{"formula": "Rb₂AgTlF₆", "sg": "Fm3̄m", "xc": "DFT (r2SCAN)", "volume [Å³/atom]": 18.4}
{"formula": "Ni₅Ge", "sg": "Cmme", "case": "spins ferromagnetic", "xc": "DFT-PBEsol", "volume [Å³/atom]": 10.7}